## 4H-SiC in P63mc, Ge on Si's site next to O on C's site, 4H polytype, charge +1, spin 1/2, on the hexagonal site of C and the quasi-cubic site of Si, about Cs symmetry, nucleus: Si with 4 C at 1.86 to 1.89 Å, 2.96 Å from the atom with the most spin
HSE06 hybrid DFT results
remark: the isotropic part lacks core polarization
²⁹Si a_iso: -17.5 MHz
anisotropic part b of the silicon-29 hyperfine interaction (where A∥ = a + 2b): -1.75 MHz